Calculated properties

orthorhombic ordered Sn0.5Ge0.5Se in No. 26, 2D sheet, 4L | rev-vdW-DF2 | mean distance to the nearest neighbour: 2.643 Å | height between the outermost atoms: 19.73 Å | mean spacing of the layers: 5.628 Å
1T-Li2MnO2 | PBEsol+U | largest spin moment on one atom: 4.555 μB